With r2SCAN+rVV10, we obtain for the H-adatom-decorated vanadium-on-Mo defect in unsupported monolayer MoS2 (2H phase) a most stable charge with Fermi level in mid gap of 0.00 e.
Calculations on Y_S defect in a free-standing 2H-WS2 monolayer with HSE06 hybrid DFT yield a most stable charge with Fermi level in mid gap of 0.00 e, a highest stable charge of 1 e and a lowest stable charge of -1 e.
With HSE06 hybrid DFT, we obtain for Se on W's site in free-standing monolayer WSe2 (2H) under 2% biaxial compression a most stable charge with Fermi level in mid gap of 0.00 e, a highest stable charge of 1 e and a lowest stable charge of -1 e.